Within GGA-PBEsol, a (100)-oriented film of TaRuRhGe (thickness ~8 Å, Pt replacing the outermost Rh atoms) is found to have an average nearest-neighbor distance of 2.603 Å, a z<sub>max</sub> − z<sub>min</sub> of the atomic positions of 6.307 Å and a nearest-neighbour distance from a substitution site to the rest of the slab of 2.667 Å.